Computed values

[scalar-relativistic MP2] an isolated pair of neutral P and Co atoms, lowest electronic state found, relative to the separate atoms (remark: not checked against measurements): interaction potential at an internuclear distance of 0.2 Å = 7737.5 eV, interaction potential at an internuclear distance of 0.25 Å = 4903.8 eV, interaction potential at an internuclear distance of 0.3 Å = 3200.0 eV, interaction potential at an internuclear distance of 0.35 Å = 2172.0 eV, interaction potential at an internuclear distance of 0.4 Å = 1514.2 eV, interaction potential at an internuclear distance of 0.45 Å = 1084.2 eV